compound, space group, functional, remark, energy relative to the composition-weighted average of NaCu4S4 and NaCu4O4 in their P-3m1 forms [meV per atom]
NaCu4SO3, P3m1, MACE-MPA-0 (machine-learned potential), doubtful: the cell and its end members may not have kept one structure, 60.02